LAK on r2SCAN geometries predicts that an O atom (bonded to 2 In and 1 Ga; 2.93 Å from the defect) at interstitial H (charge -1; as H on metal; nearest metals Zn at 1.7 Å, Zn at 1.8 Å, Zn at 3.5 Å, Ga at 3.6 Å and In at 3.7 Å) in low-density a-InGaZnO4 (ρ = 5.24 g/cm³) (remark: such values missed their lab check; a learned potential made the glass; usually not the lowest form at this charge; includes a lasting rearrangement of the glass) has an electric quadrupole coupling constant C_Q of the O-17 nucleus of 4.64 MHz.